We ran evGW@r²SCAN on tetragonal ZnHgTe2 (space group P-4m2) (biaxially strained by -3% in the (001) plane) and found that its theoretical smallest direct gap is 0.945 eV. We ran HSE on ZnO (space group F-43m) (-2.4% uniaxial strain along [110]) and found that its theoretical smallest direct gap is 2.340 eV, its E_strain is 2.833 meV atom⁻¹ and its uniaxial stress σ (positive in tension) is -3.181 GPa. Experiment gives unstrained ZnO (zinc blende, F-43m) a band gap of 3.27 eV.